{"compound": "RaGeO3", "space_group": "No. 194", "method": "r2SCAN", "volumetric mass density [g cm⁻³]": 7.74, "E_coh per atom [eV atom⁻¹]": 5.12}
{"compound": "Sc5As2", "space_group": "No. 63", "method": "PBEsol", "shear modulus [GPa]": 54, "elastic modulus (E) [GPa]": 134}
{"compound": "(110) cubic antiperovskite Ca3AuN surface", "method": "PBEsol", "surface energy [J/m^2]": 0.80}
{"compound": "Ta6NbPdSe", "space_group": "P4/nmm", "system": "(001) surface", "method": "RPBE", "RPBE adsorption energy of H [eV]": 0.58}
{"compound": "VAl", "space_group": "No. 123", "method": "r2SCAN", "maximum on-site magnetic moment [μB]": 1.73, "magnetisation μ0M [T]": 0.00, "spin polarization ratio at the Fermi energy (absolute value) [%]": 0.00, "magnetic energy difference ΔE = E_other − EFM (lowest-energy other order) [meV per magnetic atom]": -45}
{"compound": "gallium sesquitelluride (Ga2Te3)", "space_group": "No. 82", "method": "r2SCAN+rVV10", "volume [A^3/atom]": 31.0}
{"compound": "BaPa2O6", "space_group": "No. 162", "method": "r2SCAN", "high-frequency dielectric constant ε∞ (r2SCAN)": 3.72}
{"compound": "(14-1) CaLaCuGaO5 surface", "space_group": "No. 8", "method": "r2SCAN", "remark": "may be polar", "surface energy [J/m^2]": 1.15}